Simulation summary

At the r2SCAN+rVV10//rev-vdW-DF2 level, NH2 adsorbed on Mo(110) precovered with 2.3 (Cp) per nm² (1.75 nm² cell) (remark: the same calculation in rev-vdW-DF2 missed its lab check on clean surfaces; the clean surface's cell may differ in width) shows an adsorption energy difference from the bare surface (positive if weaker) of 0.14 eV.
At the optB88-vdW//rev-vdW-DF2 level, AlH3(N(CH3)3) adsorbed on Al-terminated θ-CuAl2(001) precovered with 2.2 dmap per nm² (1.83 nm² cell, dmap: 1-dimethylamino-2-propoxide) (remark: the same calculation in rev-vdW-DF2 missed its lab check on clean surfaces; the surface itself rearranges; the clean surface's cell may differ in width) shows an adsorption energy difference from the bare surface (positive if weaker) of 0.70 eV.
At the rev-vdW-DF2 level, RuCl2(CO) adsorbed on Ru(0001) already carrying 5.9 N adatoms per square nanometre (slab cell with a surface area of 1.02 nm²) (remark: this method missed its lab check on clean surfaces; the layer rearranges into a higher form than its reference, and a lower one may exist; an adsorbed state may be short-lived) shows an adsorption energy difference from the bare surface (positive if weaker) of 1.06 eV.
According to r2SCAN+rVV10//rev-vdW-DF2, H2 on Cp-precovered Rh(111) (2.5 Cp/nm²) (slab cell with a surface area of 1.57 nm²) (remark: the same calculation in rev-vdW-DF2 missed its lab check on clean surfaces; an adsorbed state may be short-lived; it may split as it lands; the slab's lower magnetic state isn't used; the clean surface's cell may differ in width) has an adsorption energy difference from the bare surface (positive if weaker) of 0.25 eV.
At the optB88-vdW//rev-vdW-DF2 level, Al(CH3)3 adsorbed on Al/Ni-terminated NiAl(110) precovered with 1.8 (Cp) per nm² (1.64 nm² cell) (remark: the same calculation in rev-vdW-DF2 missed its lab check on clean surfaces; the clean surface's cell may differ in width) shows an adsorption energy difference from the bare surface (positive if weaker) of -0.19 eV.